{"compound": "a-InGaZnO4 obtained at a quenching rate of 3 K ps⁻¹", "system": "In atom (bonded to 4 O at 2.01 to 2.14 Å), undefected host, quenched structure no. 3", "method": "r²SCAN with semicore states", "remark": "such values missed their lab check, which had only other elements; a learned potential made the glass", "quadrupole coupling C_Q of ¹¹⁵In [MHz]": 321}